Calculated properties

Within vdW-DF3-opt1, Sc4PtAuAg6 (I4mm, no. 107) is found to have a DOS within ~0.4 eV of EF of 0.423 states/eV per atom.
Within r2SCAN, OsBi6O12 (R-3, no. 148) (at 8 GPa) is found to have a DOS within ~0.4 eV of EF of 0.305 states/eV per atom.
CrCo (Pm-3m) was studied in LDA (remark: doubtful), where its DOS within ~0.4 eV of EF equals 1.150 states/eV per atom, its spin polarisation of the electronic states near the Fermi level equals 38.89 % and its max. atomic spin moment ms equals 1.482 Bohr magnetons.
Mn3IrRhSe8 (Cm) (at 4 GPa) was studied in HSE06 (remark: not the ground state; doubtful: this method may have relaxed the cell to another structure than the given one), where its DOS within ~0.4 eV of EF equals 0.177 states/eV per atom, its spin polarisation of the electronic states near the Fermi level equals 87.04 % and its max. atomic spin moment ms equals 4.489 Bohr magnetons.
Within PBEsol, ordered Ba0.5Sr0.5CuSi (P-6m2, no. 187) is found to have a DOS within ~0.4 eV of EF of 0.633 states/eV per atom.
Within PBEsol, Fe2MnNiGe8 (Immm, no. 71) is found to have a DOS within ~0.4 eV of EF of 0.460 states/eV per atom, a spin polarisation of the electronic states near the Fermi level of 10.29 % and a max. atomic spin moment ms of 0.782 Bohr magnetons.
Sc4CSeS2 (P-1, no. 2) was studied in r2SCAN, where its DOS within ~0.4 eV of EF equals 0.320 states/eV per atom and its ΔE vs. Cmmm order equals 30.34 meV/atom.
ordered PtSe1.8Te0.2 (Cm, no. 8) was studied in LDA, where its DOS within ~0.4 eV of EF equals 0.302 states/eV per atom.
Ti3Ag3Au (Amm2, no. 38) was studied in PBEsol, where its DOS within ~0.4 eV of EF equals 0.650 states/eV per atom, its spin polarisation of the electronic states near the Fermi level equals 8.28 %, its max. atomic spin moment ms equals 0.402 Bohr magnetons and its relative energy taking the Cmcm atomic ordering with 56% unlike-species pairs as zero equals 0.007 meV/atom.
Within PBEsol, Ta3WAs4 (P-1, no. 2) is found to have a DOS within ~0.4 eV of EF of 0.417 states/eV per atom and a ΔE vs. Cc order of 1.401 meV/atom.
Within rev-vdW-DF2, MnGeSe4 (P2/m) (spins alternating (001) planes) is found to have a DOS within ~0.4 eV of EF of 0.443 states/eV per atom, a max. atomic spin moment ms of 2.662 Bohr magnetons and a total energy relative to the ferromagnetically initialized calculation of 11.67 meV per Mn atom.
Within OFR2, Ti2MoCN2 (I4mm, no. 107) (at 8 GPa) is found to have a DOS within ~0.4 eV of EF of 0.429 states/eV per atom.